compound  space group  method  remark  magnetic moment [μB/atom]
Co3Pd5  P4/mmm  DFT-r2SCAN  -  0.98
ScRuSn2  I4/mmm  DFT-r2SCAN  -  0.00
Fe12Co2P7  P-6  DFT-r2SCAN  -  0.96
RbNdTa2O6  P21/c  DFT-r2SCAN  4f moments left out  0.00